{"compound": "tetragonal Zn₂CuNiPt₂Ti₂", "space_group": "No. 115", "system": "neutral missing zinc atom, cell size N_atoms = 32", "method": "OFR2", "near-Fermi-level density of states (DOS, window half-width ≈ 0.4 eV) [states/eV per atom]": 0.711}
{"compound": "tetragonal Fe₅B₂Si", "space_group": "No. 140", "system": "silicon-site manganese, substitution level 1/4", "method": "r²SCAN", "near-Fermi-level density of states (DOS, window half-width ≈ 0.4 eV) [states/eV per atom]": 0.523, "spin polarisation near the Fermi level [%]": -29.99, "total magnetic moment per cell [μB]": 48.69, "highest spin magnetic moment among all atomic sites [μB]": 3.296}
{"compound": "orthorhombic CuAg₂Co", "space_group": "No. 25", "method": "HSEsol", "remark": "doubtful: the cells may be in different spin or electronic states, so their differences needn't come from the stated change", "near-Fermi-level density of states (DOS, window half-width ≈ 0.4 eV) [states/eV per atom]": 0.293, "spin polarisation near the Fermi level [%]": -21.19}
{"compound": "monoclinic MoTiZr₃C₅", "space_group": "No. 8", "method": "r²SCAN", "near-Fermi-level density of states (DOS, window half-width ≈ 0.4 eV) [states/eV per atom]": 0.228}
{"compound": "tetragonal GaNiCoFe", "space_group": "No. 119", "system": "cobalt-site gold, substitution level 1/8", "method": "PBEsol", "near-Fermi-level density of states (DOS, window half-width ≈ 0.4 eV) [states/eV per atom]": 0.773, "spin polarisation near the Fermi level [%]": -47.70, "total magnetic moment per cell [μB]": 31.14, "highest spin magnetic moment among all atomic sites [μB]": 2.700}
{"compound": "YAgAl", "space_group": "P31m", "method": "PBEsol", "near-Fermi-level density of states (DOS, window half-width ≈ 0.4 eV) [states/eV per atom]": 0.592}
{"compound": "tetragonal Ni₂VTiGe₄", "space_group": "No. 139", "method": "PBEsol", "near-Fermi-level density of states (DOS, window half-width ≈ 0.4 eV) [states/eV per atom]": 0.711}
{"compound": "orthorhombic Cu₂Ti", "space_group": "No. 63", "method": "SCAN+rVV10", "near-Fermi-level density of states (DOS, window half-width ≈ 0.4 eV) [states/eV per atom]": 0.523}
{"compound": "MgYSc2Cu4", "space_group": "R-3m", "system": "Zn substituting for Cu (11-fold site), 1 in 16", "method": "HSE06", "near-Fermi-level density of states (DOS, window half-width ≈ 0.4 eV) [states/eV per atom]": 0.520}
{"compound": "orthorhombic RhLaGe₂", "space_group": "No. 63", "system": "neutral missing lanthanum atom, cell size N_atoms = 32", "method": "HISS", "near-Fermi-level density of states (DOS, window half-width ≈ 0.4 eV) [states/eV per atom]": 0.397}
{"compound": "monoclinic Y₄GeBiSe₂", "space_group": "No. 10", "system": "bismuth-site lead, substitution level 1/4", "method": "LDA", "near-Fermi-level density of states (DOS, window half-width ≈ 0.4 eV) [states/eV per atom]": 0.265}
{"compound": "Ti7C2N5", "space_group": "R-3m", "method": "MS-B86bl", "near-Fermi-level density of states (DOS, window half-width ≈ 0.4 eV) [states/eV per atom]": 0.351}